Relaxed structures from a DFT study of Pt on W's site at the 1/2⟨111⟩ 71° mixed dislocation in W (Im-3m)

They can include metastable forms and reference structures, such as a clean host or a free molecule. Learned potentials proposed many of the starting structures, and made any amorphous part.

The defect in the dipole's cell (PtW608), relaxed in PBEsol with the first 414 atoms held:
609
Lattice="37.532 0 -0.4553 1.2473 31.2353 0.4388 0 0 8.1959" pbc="T T T"
W 36.922 8.81 -0.157
W 33.022 10.916 -0.154
W 36.726 13.341 -0.213
W 25.342 1.913 -0.13
W 33.29 2.059 -0.055
W 29.279 4.149 -0.1
W 21.42 4.219 -0.142
W 37.208 4.397 -0.07
W 25.363 6.362 -0.116
W 33.159 6.452 -0.11
W 17.566 6.561 -0.118
W 29.231 8.595 -0.12
W 21.526 8.669 -0.101
W 25.385 10.83 -0.106
W 17.797 11.057 -0.054
W 21.614 13.177 -0.065
W 37.399 0.061 0.01
W 13.908 8.953 -0.039
W 6.756 9.249 0.12
W 10.371 11.446 0.058
W 6.653 13.708 0.131
W 2.994 11.273 0.212
W 22.564 31.059 0.244
W 3.523 6.744 0.343
W 3.838 2.419 0.469
W 7.911 0.322 0.568
W 7.907 4.784 0.565
W 15.943 0.062 0.672
W 20.04 2.066 0.737
W 11.978 2.424 0.666
W 35.546 11.012 0.735
W 27.98 1.911 0.811
W 24.043 4.155 0.781
W 31.907 4.207 0.823
W 16.131 4.413 0.751
W 27.957 6.356 0.797
W 20.171 6.474 0.792
W 35.771 6.537 0.798
W 12.288 6.76 0.789
W 24.091 8.611 0.802
W 31.803 8.641 0.783
W 16.423 8.842 0.838
W 27.934 10.818 0.79
W 20.313 10.959 0.836
W 35.968 2.169 0.872
W 12.826 11.303 0.92
W 16.62 13.393 0.892
W 16.709 17.959 0.935
W 9.076 9.259 1.008
W 9.16 13.718 0.997
W 12.926 15.843 0.955
W 9.161 18.182 1.005
W 5.337 20.39 1.029
W 12.977 20.359 0.983
W 16.852 22.491 0.982
W 9.16 22.655 1.008
W 13.052 24.835 1.013
W 5.264 24.85 1.003
W 17.036 26.93 1.043
W 9.16 27.111 1.008
W 5.193 29.272 0.968
W 13.122 29.267 1.047
W 5.451 11.428 1.072
W 1.678 13.475 1.123
W 5.385 15.907 1.051
W 1.912 8.925 1.174
W 2.36 4.516 1.311
W 6.277 6.861 1.318
W 2.561 0.18 1.399
W 6.558 2.53 1.437
W 10.575 0.283 1.526
W 14.682 2.297 1.61
W 10.719 4.663 1.593
W 22.698 1.971 1.667
W 30.627 1.967 1.747
W 26.66 4.128 1.707
W 18.784 4.309 1.671
W 34.549 4.293 1.742
W 22.768 6.404 1.702
W 30.556 6.389 1.712
W 14.949 6.658 1.708
W 26.66 8.584 1.707
W 18.968 8.748 1.732
W 34.368 8.715 1.682
W 30.483 10.849 1.685
W 22.843 10.88 1.731
W 11.452 9.096 1.848
W 15.3 11.17 1.795
W 19.111 13.28 1.779
W 15.421 15.735 1.838
W 7.911 11.514 1.931
W 11.654 13.638 1.864
W 7.902 15.95 1.929
W 11.69 18.141 1.892
W 15.507 20.279 1.878
W 7.886 20.421 1.924
W 4.017 22.598 1.932
W 11.729 22.629 1.912
W 15.649 24.765 1.923
W 7.863 24.883 1.917
W 3.912 27.032 1.891
W 11.777 27.084 1.933
W 7.839 29.327 1.903
W 4.376 9.074 2.019
W 4.16 13.613 1.998
W 4.102 18.114 1.963
W 15.78 29.173 1.978
W 19.877 31.177 2.043
W 0.517 11.131 2.072
W 0.861 6.637 2.158
W 35.952 31.177 2.249
W 5.245 0.282 2.342
W 1.129 2.289 2.257
W 5.096 4.655 2.27
W 9.261 2.533 2.429
W 13.256 0.18 2.469
W 17.369 2.176 2.541
W 9.531 6.867 2.54
W 36.726 13.341 2.519
W 25.342 1.913 2.602
W 29.279 4.149 2.632
W 21.42 4.219 2.59
W 13.451 4.529 2.555
W 25.363 6.362 2.616
W 33.159 6.452 2.622
W 17.566 6.561 2.614
W 29.231 8.595 2.612
W 21.526 8.669 2.631
W 36.922 8.81 2.575
W 25.385 10.83 2.626
W 33.022 10.916 2.578
W 37.399 0.061 2.742
W 33.29 2.059 2.677
W 37.208 4.397 2.662
W 13.908 8.953 2.693
W 17.797 11.057 2.678
W 21.614 13.177 2.667
W 14.137 13.515 2.74
W 17.91 15.619 2.723
W 10.371 11.446 2.79
W 10.42 15.925 2.807
W 14.206 18.062 2.78
W 6.628 18.173 2.849
W 18.023 20.182 2.768
W 10.435 20.409 2.82
W 6.588 22.644 2.835
W 14.294 22.57 2.815
W 18.254 24.677 2.832
W 2.66 24.786 2.824
W 10.456 24.877 2.831
W 6.541 27.09 2.815
W 2.529 29.18 2.769
W 10.478 29.326 2.844
W 6.756 9.249 2.852
W 2.994 11.273 2.944
W 6.653 13.708 2.863
W 2.88 15.809 2.904
W 2.798 20.323 2.869
W 14.401 27.02 2.856
W 18.451 29.062 2.905
W 22.564 31.059 2.976
W 3.523 6.744 3.075
W 3.838 2.419 3.201
W 7.911 0.322 3.3
W 7.907 4.784 3.297
W 15.943 0.062 3.404
W 11.978 2.424 3.398
W 27.98 1.911 3.543
W 20.04 2.066 3.469
W 24.043 4.155 3.513
W 16.131 4.413 3.483
W 27.957 6.356 3.529
W 20.171 6.474 3.524
W 35.771 6.537 3.53
W 12.288 6.76 3.521
W 24.091 8.611 3.534
W 31.803 8.641 3.515
W 27.934 10.818 3.522
W 35.546 11.012 3.467
W 35.968 2.169 3.604
W 31.907 4.207 3.555
W 16.423 8.842 3.57
W 20.313 10.959 3.568
W 16.62 13.393 3.624
W 9.076 9.259 3.741
W 12.826 11.303 3.652
W 9.16 13.718 3.729
W 12.926 15.843 3.687
W 16.709 17.959 3.667
W 9.161 18.182 3.737
W 12.977 20.359 3.715
W 16.852 22.491 3.714
W 9.16 22.655 3.74
W 13.052 24.835 3.745
W 5.264 24.85 3.735
W 9.16 27.111 3.74
W 5.193 29.272 3.7
W 5.451 11.428 3.804
W 5.385 15.907 3.783
W 5.337 20.39 3.761
W 17.036 26.93 3.775
W 13.122 29.267 3.779
W 1.912 8.925 3.906
W 1.678 13.475 3.855
W 2.36 4.516 4.043
W 6.277 6.861 4.05
W 2.561 0.18 4.131
W 6.558 2.53 4.169
W 10.576 0.283 4.258
W 14.682 2.297 4.342
W 10.719 4.663 4.325
W 22.698 1.971 4.399
W 26.66 4.128 4.439
W 18.784 4.309 4.403
W 22.768 6.404 4.434
W 30.556 6.389 4.444
W 14.949 6.658 4.44
W 26.66 8.584 4.439
W 34.368 8.715 4.414
W 30.483 10.849 4.417
W 30.627 1.967 4.479
W 34.549 4.293 4.474
W 18.968 8.748 4.464
W 22.843 10.88 4.463
W 15.3 11.17 4.526
W 19.111 13.28 4.511
W 11.452 9.096 4.58
W 11.655 13.638 4.596
W 15.421 15.735 4.57
W 11.69 18.141 4.624
W 15.507 20.279 4.61
W 11.729 22.629 4.644
W 7.863 24.883 4.649
W 3.912 27.032 4.623
W 7.839 29.327 4.635
W 7.911 11.514 4.663
W 4.16 13.613 4.73
W 7.902 15.95 4.661
W 4.102 18.114 4.695
W 7.886 20.421 4.656
W 4.017 22.598 4.664
W 15.649 24.765 4.655
W 11.777 27.084 4.665
W 15.78 29.173 4.71
W 4.376 9.074 4.751
W 0.517 11.131 4.804
W 19.877 31.177 4.775
W 0.861 6.637 4.89
W 1.129 2.289 4.989
W 5.096 4.655 5.002
W 35.952 31.177 4.981
W 5.245 0.282 5.074
W 13.256 0.18 5.201
W 9.261 2.533 5.161
W 25.342 1.913 5.334
W 17.369 2.176 5.273
W 21.42 4.219 5.322
W 13.451 4.529 5.287
W 25.363 6.362 5.348
W 17.566 6.561 5.346
W 9.53 6.866 5.272
W 29.231 8.595 5.344
W 36.922 8.81 5.307
W 33.022 10.916 5.31
W 36.726 13.341 5.251
W 33.29 2.059 5.409
W 29.279 4.149 5.364
W 37.207 4.397 5.394
W 33.159 6.452 5.354
W 21.526 8.669 5.363
W 13.908 8.953 5.425
W 25.385 10.83 5.358
W 17.797 11.057 5.41
W 21.614 13.177 5.399
W 37.399 0.061 5.474
W 10.371 11.446 5.522
W 14.137 13.515 5.472
W 17.91 15.619 5.455
W 10.42 15.925 5.539
W 14.206 18.062 5.511
W 18.023 20.182 5.5
W 14.294 22.57 5.547
W 6.541 27.09 5.547
W 2.529 29.18 5.501
W 6.756 9.249 5.584
W 6.653 13.708 5.595
W 2.88 15.809 5.636
W 6.628 18.173 5.581
W 2.798 20.323 5.601
W 10.435 20.409 5.552
W 6.588 22.644 5.567
W 18.254 24.677 5.564
W 2.66 24.786 5.556
W 10.456 24.877 5.563
W 14.401 27.02 5.588
W 18.451 29.062 5.637
W 10.478 29.326 5.576
W 2.994 11.273 5.676
W 22.564 31.059 5.708
W 3.523 6.744 5.807
W 3.838 2.419 5.933
W 7.911 0.322 6.032
W 7.907 4.784 6.029
W 15.943 0.062 6.136
W 11.978 2.424 6.13
W 20.04 2.066 6.201
W 24.043 4.155 6.245
W 16.131 4.413 6.215
W 31.803 8.641 6.246
W 35.546 11.012 6.199
W 27.98 1.911 6.275
W 35.968 2.169 6.336
W 31.907 4.207 6.287
W 27.957 6.356 6.261
W 20.171 6.474 6.256
W 35.771 6.537 6.262
W 12.288 6.76 6.253
W 24.091 8.611 6.266
W 16.423 8.842 6.302
W 27.934 10.818 6.254
W 20.313 10.959 6.3
W 12.826 11.303 6.384
W 16.62 13.393 6.356
W 12.926 15.843 6.419
W 16.709 17.959 6.399
W 12.977 20.359 6.447
W 16.852 22.491 6.446
W 5.193 29.272 6.432
W 9.076 9.26 6.472
W 5.451 11.428 6.536
W 9.16 13.718 6.46
W 5.385 15.907 6.515
W 9.161 18.182 6.469
W 5.337 20.39 6.493
W 9.16 22.655 6.472
W 13.052 24.835 6.477
W 5.264 24.85 6.467
W 17.036 26.93 6.507
W 9.16 27.111 6.472
W 13.122 29.267 6.511
W 1.912 8.925 6.638
W 1.678 13.475 6.587
W 2.36 4.516 6.775
W 6.277 6.861 6.782
W 2.561 0.18 6.863
W 6.558 2.53 6.901
W 10.575 0.283 6.99
W 22.698 1.971 7.132
W 14.682 2.297 7.074
W 18.784 4.309 7.135
W 10.719 4.663 7.057
W 34.368 8.715 7.146
W 30.483 10.849 7.149
W 30.627 1.967 7.211
W 26.66 4.128 7.171
W 34.549 4.293 7.206
W 22.768 6.404 7.166
W 30.556 6.389 7.176
W 14.949 6.658 7.172
W 26.66 8.584 7.171
W 18.968 8.748 7.196
W 22.843 10.88 7.195
W 19.111 13.28 7.243
W 11.452 9.096 7.312
W 15.3 11.17 7.259
W 11.654 13.638 7.328
W 15.421 15.735 7.302
W 15.507 20.279 7.342
W 7.911 11.514 7.395
W 7.902 15.95 7.393
W 4.102 18.114 7.427
W 11.69 18.141 7.356
W 7.886 20.421 7.388
W 4.017 22.598 7.396
W 11.729 22.629 7.376
W 15.649 24.765 7.387
W 7.863 24.883 7.381
W 3.912 27.032 7.355
W 11.777 27.084 7.397
W 15.78 29.173 7.442
W 7.839 29.327 7.367
W 4.376 9.074 7.483
W 0.517 11.131 7.536
W 4.16 13.613 7.462
W 19.877 31.177 7.507
W 0.861 6.637 7.622
W 1.129 2.289 7.721
W 5.096 4.655 7.734
W 35.952 31.177 7.713
W 5.245 0.282 7.806
W 13.256 0.18 7.933
W 9.261 2.532 7.893
W 17.369 2.176 8.005
W 13.451 4.529 8.019
W 9.531 6.866 8.004
W 14.137 13.515 8.204
W 17.91 15.619 8.187
W 14.206 18.062 8.244
W 18.023 20.182 8.232
W 2.529 29.18 8.234
W 10.42 15.925 8.271
W 6.628 18.173 8.313
W 2.798 20.323 8.333
W 10.435 20.409 8.284
W 6.588 22.644 8.299
W 14.294 22.57 8.279
W 18.254 24.677 8.296
W 2.66 24.786 8.288
W 10.456 24.877 8.295
W 14.401 27.02 8.32
W 6.541 27.09 8.279
W 10.478 29.326 8.308
W 2.88 15.809 8.368
W 18.451 29.062 8.369
W 29.191 13.066 -0.133
W 26.225 24.386 0.158
W 22.363 26.714 0.156
W 26.553 28.709 0.276
W 30.694 26.555 0.422
W 30.572 30.954 0.368
W 34.684 28.945 0.456
W 34.953 24.602 0.56
W 35.434 15.553 0.692
W 31.664 17.623 0.726
W 35.308 20.104 0.651
W 24.13 13.101 0.822
W 31.717 13.124 0.752
W 27.918 15.29 0.788
W 24.172 17.612 0.849
W 27.916 19.708 0.796
W 31.495 22.16 0.753
W 20.401 15.506 0.876
W 20.526 20.071 0.919
W 24.391 22.154 0.866
W 1.451 22.524 1.034
W 20.869 24.581 1.004
W 1.268 26.945 0.973
W 1.592 18.017 1.081
W 25.086 26.586 1.112
W 21.135 28.944 1.103
W 25.244 30.959 1.185
W 29.496 24.323 1.339
W 29.254 28.702 1.265
W 33.256 31.056 1.314
W 33.443 26.712 1.399
W 37.38 29.069 1.387
W 37.809 20.226 1.529
W 37.579 24.702 1.464
W 34.229 13.22 1.637
W 37.922 15.684 1.571
W 34.145 17.759 1.598
W 30.375 19.813 1.639
W 33.926 22.309 1.56
W 26.658 13.058 1.711
W 30.436 15.331 1.667
W 26.661 17.52 1.723
W 26.796 21.994 1.668
W 22.895 15.399 1.759
W 19.203 17.848 1.821
W 23.007 19.944 1.793
W 19.4 22.396 1.876
W 23.521 24.481 1.921
W 19.687 26.826 1.962
W 23.838 28.819 2.045
W 27.902 26.444 2.122
W 27.908 30.915 2.141
W 31.973 28.813 2.237
W 36.138 26.839 2.331
W 36.432 22.428 2.426
W 32.279 24.494 2.377
W 32.941 15.426 2.545
W 36.628 17.896 2.477
W 32.834 19.957 2.518
W 29.191 13.066 2.598
W 25.401 15.317 2.642
W 29.17 17.531 2.589
W 29.099 21.972 2.619
W 21.689 17.729 2.706
W 25.464 19.808 2.651
W 21.918 22.288 2.753
W 26.272 24.369 2.882
W 22.363 26.712 2.889
W 26.555 28.707 3.006
W 30.572 30.955 3.099
W 30.7 26.569 3.152
W 34.684 28.944 3.187
W 34.952 24.6 3.294
W 35.434 15.553 3.424
W 35.307 20.106 3.384
W 31.717 13.124 3.485
W 27.918 15.29 3.521
W 31.66 17.629 3.454
W 27.92 19.732 3.522
W 31.452 22.149 3.463
W 24.131 13.101 3.555
W 20.401 15.506 3.608
W 24.172 17.608 3.583
W 24.391 22.152 3.589
W 20.526 20.072 3.651
W 20.869 24.581 3.736
W 1.268 26.945 3.705
W 1.592 18.018 3.813
W 1.452 22.524 3.767
W 25.096 26.577 3.84
W 21.135 28.944 3.834
W 25.244 30.958 3.917
W 29.256 28.705 3.998
W 33.256 31.055 4.047
W 29.495 24.388 4.072
W 33.447 26.714 4.134
W 37.38 29.068 4.119
W 37.577 24.702 4.196
W 37.921 15.684 4.302
W 34.144 17.758 4.33
W 37.807 20.226 4.26
W 33.902 22.31 4.296
W 26.659 13.059 4.442
W 34.229 13.22 4.369
W 30.438 15.329 4.398
W 30.375 19.806 4.388
W 26.769 21.977 4.422
W 22.895 15.4 4.492
W 26.667 17.533 4.455
W 23.005 19.946 4.525
W 19.203 17.848 4.554
W 19.4 22.396 4.608
W 23.53 24.479 4.652
W 19.688 26.827 4.693
W 23.838 28.818 4.775
W 27.894 26.465 4.854
W 27.908 30.916 4.873
W 31.972 28.81 4.969
W 32.277 24.486 5.106
W 36.137 26.839 5.063
W 36.627 17.896 5.209
W 32.829 19.963 5.249
W 36.433 22.428 5.156
W 29.191 13.066 5.33
W 32.942 15.427 5.276
W 29.167 17.534 5.322
W 29.075 22.003 5.337
W 25.401 15.318 5.373
W 21.688 17.729 5.438
W 25.459 19.808 5.389
W 21.922 22.29 5.482
W 26.296 24.376 5.619
W 22.365 26.712 5.618
W 26.553 28.71 5.738
W 30.574 30.955 5.832
W 30.709 26.571 5.895
W 34.685 28.945 5.919
W 34.948 24.599 6.026
W 35.304 20.105 6.114
W 31.718 13.123 6.217
W 35.434 15.551 6.156
W 31.667 17.615 6.186
W 31.427 22.154 6.22
W 24.13 13.101 6.287
W 27.919 15.291 6.252
W 20.401 15.506 6.34
W 24.171 17.61 6.315
W 27.922 19.737 6.263
W 24.386 22.156 6.331
W 20.525 20.072 6.382
W 1.269 26.945 6.437
W 1.592 18.018 6.545
W 1.452 22.524 6.499
W 20.869 24.582 6.468
W 25.092 26.583 6.569
W 21.135 28.944 6.566
W 25.243 30.959 6.649
W 29.255 28.705 6.73
W 29.419 24.391 6.768
W 33.255 31.054 6.778
W 37.578 24.702 6.928
W 33.444 26.712 6.867
W 37.381 29.069 6.851
W 37.922 15.684 7.035
W 37.807 20.226 6.992
W 33.911 22.309 7.02
W 34.229 13.221 7.101
W 30.435 15.33 7.13
W 34.144 17.762 7.063
W 30.382 19.796 7.109
W 26.658 13.058 7.175
W 22.896 15.4 7.223
W 26.663 17.527 7.184
W 26.758 22.014 7.152
W 19.203 17.847 7.286
W 23.005 19.944 7.258
W 19.402 22.396 7.34
W 23.518 24.485 7.381
W 19.687 26.827 7.425
W 23.837 28.819 7.508
W 27.884 26.455 7.592
W 27.908 30.917 7.605
W 31.974 28.814 7.705
W 32.273 24.477 7.839
W 36.138 26.84 7.794
W 36.629 17.895 7.94
W 36.432 22.428 7.887
W 32.942 15.425 8.009
W 32.831 19.961 7.982
W 25.401 15.318 8.106
W 29.17 17.527 8.052
W 25.469 19.815 8.114
Pt 29.106 21.997 8.086
W 21.688 17.729 8.169
W 21.921 22.289 8.217
